Computed values

A neutral V_{Sb} center in tetragonal La₄BiSb in I4mm (30-atom cell) was studied in PBE+D3(BJ), where its near-Fermi-level density of states (DOS, window half-width ≈ 0.4 eV) equals 1.200 states/eV per atom.

orthorhombic WV₃O₈ in Pmm2 was studied in SCAN (remark: doubtful: it includes the strain energy of another functional's geometry), where its E_f equals -2.44 eV/atom.